DFT results

GGA-PBEsol predicts that a neutral Ni vacancy in L12 FeNi₃ (Pm3̄m) (32-atom cell, Ni-rich) has a formation enthalpy of 1.87 eV.
optB88-vdW gives a neutral native C interstitial in rhombohedral ZrNb₃C₄ (R3̄m) (32-atom cell, from the pure elements) (remark: doubtful: it includes the strain energy of another functional's geometry) a formation enthalpy of 4.46 eV.
r2SCAN+rVV10 gives a neutral native Se interstitial in hexagonal MoSeTe (P6₃mc) (24-atom cell, from the pure elements) (remark: doubtful: it includes the strain energy of another functional's geometry) a formation enthalpy of 3.54 eV.
GGA-PBEsol predicts that neutral H in an interstitial position in orthorhombic Ge₂SiC (Pmn2₁) (32-atom cell, from the pure elements) has a formation enthalpy of 0.28 eV.